First-principles data

## AlGaP₂ (No. 115), under biaxial strain of -2% in the (001) plane
PET-OMat-S (machine-learned potential) results
ΔE vs. the undeformed cell: 6.985 meV/atom
average in-plane stress (σxx + σyy)/2 (tensile > 0): -2.725 GPa

## tetragonal tungsten disilicide, under biaxial strain of -0.8% in the (001) plane
MACE-MPA-0 (machine-learned potential) results
ΔE vs. the undeformed cell: 3.674 meV/atom
average in-plane stress (σxx + σyy)/2 (tensile > 0): -5.529 GPa

## AgAl (Pmmn), +2.4% biaxial strain in the (010) plane, other dimensions held
PET-MAD-S 1.6 (machine-learned potential) results
ΔE vs. the undeformed cell: 11.54 meV/atom
average in-plane stress (σxx + σyy)/2 (tensile > 0): 4.429 GPa

## silica (No. 46), +1.5% [001]/[100] shear strain
Vashishta (force field) results
ΔE vs. the undeformed cell: 0.157 meV/atom
shearing stress: 0.195 GPa